| compound | space group | functional | theoretical Eg (direct) [eV] | bandgap calculated with spin–orbit coupling (SOC) [eV] | theoretical minimum vertical band gap in the presence of SOC [eV] |
|---|---|---|---|---|---|
| C2H5IN6PbS | P2_1/c | HSE06 | 3.90 | 3.46 | 3.49 |